Simulation summary

monolayer AgSbP2S6 with a CuInP2S6-type structure, initialized with a polar distortion and relaxed / r²SCAN+rVV10 (remark: this method missed its lab check; it has no polar well) / vertical position of the mobile cation relative to the layer centre (positive up) 0.001 Å